compound & space group & method & remark & result \\
\hline
triclinic KLi$_{3}$GeO$_{4}$ & P-1 & r2SCAN & - & electron density-of-states effective mass 0.53 m0; effective conduction band density of states (300 K) 9.7e+18 cm^-3; energy distance from the lowest conduction band to the next 1.31 eV; hole eff. mass 6.0 m0; valence-band density-of-states effective mass 6.5 m0; VB effective density of states at 300 K 4.1e+20 cm^-3 \\
orthorhombic Li$_{2}$La$_{2}$Si$_{3}$ & Cmcm & r2SCAN & metallic, and in good metals electrons carry most of the heat & Pugh's ductility index (B/G) 1.36; longitudinal speed of sound 5.55 km/s; transverse elastic wave velocity v$_{t}$ 3.38 km/s; Debye velocity 3.74 km/s; θ$_{Debye}$ 403 K; minimum lattice thermal conductivity κ$_{min}$ 0.90 W/m·K \\
orthorhombic Cs$_{2}$NbTe$_{3}$ & Cmcm & r²SCAN+rVV10 & - & Bader volume averaged over Cs sites 41.4 Å³; Bader volume averaged over Nb sites 18.2 Å³; Bader volume averaged over Te sites 51.8 Å³ \\
monoclinic TlZnInI$_{4}$ & P2$_{1}$/m & r²SCAN+rVV10 & - & Bader volume averaged over Tl sites 32.6 Å³; Bader volume averaged over Zn sites 15.0 Å³; Bader volume averaged over In sites 31.9 Å³; Bader volume averaged over I sites 47.0 Å³ \\
chalcopyrite BeSiAs$_{2}$ & - & r²SCAN + SOC & - & energy separation between the VBM and the split-off band 0.29 eV; spin-splitting energy ΔE (VB) 0.00 meV; CB spin splitting 11 meV \\
monoclinic Ba$_{2}$CuTi$_{2}$F$_{14}$ & C2/c & HSE06 & - & size of the largest magnetic moment inside any copper atomic sphere 0.80 μ_B \\
tetragonal Rh$_{3}$CuAl$_{2}$ & P4/mmm & r2SCAN & - & elastic constant C$_{11}$ 323 GPa; elastic constant C$_{12}$ 157 GPa; elastic constant C$_{13}$ 161 GPa; elastic constant C$_{33}$ 305 GPa; elastic constant C$_{44}$ 125 GPa; elastic constant C$_{66}$ 124 GPa \\
orthorhombic Na$_{2}$BaOS & Cmcm & r2SCAN & - & closest Na–O contact distance 2.23 angstrom; closest Na–S contact distance 2.71 angstrom; closest Ba–O contact distance 2.84 angstrom \\
orthorhombic Ag$_{3}$Ga$_{2}$ & Pnma & r2SCAN & - & bare Drude plasma energy 5.65 eV; minimum Drude plasma frequency over polarization directions 4.81 eV; first (lowest) plasmon energy 9.84 eV; quasi-static Q$_{LSPR}$ (−ε$_{1}$/ε$_{2}$) at 633 nm 1.5; solar absorptance of an opaque sample 20 %; luminous transmittance of a 10 nm thick film 20 % \\
Ti2Ru & I4/mmm & r2SCAN & - & imaginary part of the interband dielectric function at 3 eV 23; imaginary part of the interband dielectric function at 5 eV 11 \\
orthorhombic TiVSe$_{2}$I$_{2}$ & Imm2 & r²SCAN+rVV10 & - & μ_Ti 0.68 μ_B; μ_V 2.00 μ_B \\
Ag2ZrSn & P4/mmm & r2SCAN & - & theoretical band gap with SOC 0.00 eV \\